Calculated properties

According to DFT (r2SCAN), tetragonal ordered Hf₀.₅Zr₀.₅O₂ (I4̄m2) (remark: doubtful: two programs disagree under PBEsol) has a longest distance from Hf to its first shell of neighbours of 2.115 Å.